First-principles data

crystal	system	method	remark	log10 of the net rate per site in s⁻¹, ignoring competing reactions (250 °C)	log10 of the net rate per site in s⁻¹, ignoring competing reactions (400 °C)	log10 of the net rate per site in s⁻¹, ignoring competing reactions (550 °C)
methylated a-SiO2 representing SiOCH, with surface densities of 2.8 nm⁻² for Si-CH3 and 1.4 nm⁻² for OH	reaction O-H* + MoCl5 → O-MoCl4* + HCl at a full inhibitor layer of (dimethylamino)trimethylsilane (bound by SiMe3(NMe2) + H* → SiC3H9* + C2H7N; 0.7 per nm²), 1.45 nm² cell, gas at 10 Pa	transition-state theory on HSE06-D3(BJ)//r2SCAN+rVV10	not checked against measurements; one patch of a glass that a learned potential made; the slab may have a lower form; with estimated vibrations	-16.2	-12.8	-10.6